Formula; Symmetry; Theory; Electronic density of states near the Fermi level (within about 0.2 eV) [states/eV per atom]
ZrHfInC; P-6m2; r²SCAN; 0.250
ScZr3Si4; Imm2; DFT-LDA; 0.452